Calculated properties

r2SCAN+rVV10 run on TlRuO4Cl (C2/m) finished: electrons per atom (filled shells, Tl 6s) = 1.2, band centre from the valence band top (filled shells, Tl 6s) = -4.32 eV, electrons per atom (filled shells, Tl 6p) = 0.7, band centre from the valence band top (filled shells, Tl 6p) = -3.98 eV, electrons per atom (filled shells, Ru 4d) = 5.3, band centre from the valence band top (filled shells, Ru 4d) = -5.88 eV
r2SCAN+rVV10 run on C15H12N6O3Zn (P-1) finished: electrons per atom (filled shells, Zn 3d) = 10, band centre from the valence band top (filled shells, Zn 3d) = -5.55 eV, electrons per atom (filled shells, C 2p) = 2.6, band centre from the valence band top (filled shells, C 2p) = -6.10 eV, electrons per atom (filled shells, O 2p) = 4.6, band centre from the valence band top (filled shells, O 2p) = -4.96 eV
DFT-r2SCAN run on TiCrSb (Pnma) finished: electrons per atom (filled shells, Sb 5p) = 3.8, band centre from the Fermi level (filled shells, Sb 5p) = -4.16 eV
r2SCAN+U run on Mg(VO)4(PO4)4 (P1) finished: electrons per atom (filled shells, V 3d) = 2.9, band centre from the valence band top (filled shells, V 3d) = -4.59 eV, electrons per atom (filled shells, P 3p) = 1.0, band centre from the valence band top (filled shells, P 3p) = -6.66 eV, electrons per atom (filled shells, O 2p) = 4.9, band centre from the valence band top (filled shells, O 2p) = -4.31 eV
DFT-r2SCAN run on La2Ru2Si2C (C2/m) finished: electrons per atom (filled shells, Si 3p) = 2.7, band centre from the Fermi level (filled shells, Si 3p) = -2.96 eV, electrons per atom (filled shells, C 2p) = 3.0, band centre from the Fermi level (filled shells, C 2p) = -4.09 eV
DFT-r2SCAN run on Nb2V4Ga3N3 (C2/c) finished: electrons per atom (filled shells, Ga 4p) = 2.3, band centre from the Fermi level (filled shells, Ga 4p) = -3.96 eV, electrons per atom (filled shells, N 2p) = 4.1, band centre from the Fermi level (filled shells, N 2p) = -6.35 eV
DFT-r2SCAN run on NaCaHCl2 (P4/nmm) finished: electrons per atom (filled shells, H 1s) = 1.7, band centre from the valence band top (filled shells, H 1s) = -0.91 eV, electrons per atom (filled shells, Cl 3p) = 5.8, band centre from the valence band top (filled shells, Cl 3p) = -1.91 eV
DFT-r2SCAN run on Y6Ag5Bi (Immm) finished: electrons per atom (filled shells, Y 4d) = 2.1, band centre from the Fermi level (filled shells, Y 4d) = -2.03 eV, electrons per atom (filled shells, Ag 4d) = 9.7, band centre from the Fermi level (filled shells, Ag 4d) = -5.20 eV, electrons per atom (filled shells, Bi 6s) = 1.6, band centre from the Fermi level (filled shells, Bi 6s) = -11.72 eV
DFT-r2SCAN run on Ca2RhPd (P4/mmm) finished: electrons per atom (filled shells, Rh 4d) = 9.0, band centre from the Fermi level (filled shells, Rh 4d) = -1.54 eV, electrons per atom (filled shells, Pd 4d) = 9.7, band centre from the Fermi level (filled shells, Pd 4d) = -2.68 eV
r2SCAN+rVV10 run on RbTaH2Cl8 (P-1) finished: electrons per atom (filled shells, Rb 4p) = 6.0, band centre from the valence band top (filled shells, Rb 4p) = -8.59 eV, electrons per atom (filled shells, Ta 5d) = 3.2, electrons per atom (filled shells, H 1s) = 0.4, band centre from the valence band top (filled shells, H 1s) = -4.91 eV, electrons per atom (filled shells, Cl 3p) = 5.4
DFT-r2SCAN run on Hf4Fe3Ir (Pmmm) finished: electrons per atom (filled shells, Hf 5d) = 3.1, band centre from the Fermi level (filled shells, Hf 5d) = -2.64 eV, electrons per atom (filled shells, Fe 3d) = 6.9, band centre from the Fermi level (filled shells, Fe 3d) = -1.67 eV, electrons per atom (filled shells, Ir 5d) = 7.9, band centre from the Fermi level (filled shells, Ir 5d) = -3.79 eV
DFT-r2SCAN run on WFeCo2 (Fm-3m) finished: electrons per atom (filled shells, W 5d) = 5.3, band centre from the Fermi level (filled shells, W 5d) = -3.45 eV, electrons per atom (filled shells, Fe 3d) = 6.6, band centre from the Fermi level (filled shells, Fe 3d) = -3.74 eV, electrons per atom (filled shells, Co 3d) = 7.7, band centre from the Fermi level (filled shells, Co 3d) = -3.32 eV